Calculated properties

DD-RSH-CAM gives Ni on Ga's site in GaAl3P4 (P-43m) (an ordered alloy) a distance from the Ni atom to its nearest neighbour, P (charge 0) of 2.38 Å, a displacement of the Ni atom from the lattice site (charge 0) of 0.04 Å, a distance from the Ni atom to its nearest neighbour, P (charge -1) of 2.39 Å and a displacement of the Ni atom from the lattice site (charge -1) of 0.09 Å.